Simulation summary

crystal	case	functional	remark	result
a-InGaZnO (In:Ga:Zn = 1:3:2)	O atom (bonded to 1 In and 2 Ga; 2.91 Å from the defect) at an O vacancy holding one H (charge +1; as H on metal; the missing O was bonded to 2 Ga and 1 Zn; nearest metals Ga at 1.8 Å, Ga at 1.9 Å, Zn at 2.2 Å, Ga at 2.9 Å and Zn at 3.4 Å)	r²SCAN	such values missed their lab check; a learned potential made the glass	¹⁷O quadrupole coupling C_Q (eQV_zz/h) 4.63 MHz; quadrupole asymmetry parameter η 0.24
Ga2O3 in the amorphous phase	O atom (bonded to 3 Ga; 3.25 Å from the defect) at an O vacancy holding one H (charge +1; as H on metal; the missing O was bonded to 3 Ga; nearest metals Ga at 1.9 Å, Ga at 2.2 Å, Ga at 2.6 Å, Ga at 2.7 Å and Ga at 2.9 Å)	LAK on r²SCAN geometries	such values missed their lab check; a learned potential made the glass	¹⁷O quadrupole coupling C_Q (eQV_zz/h) 5.61 MHz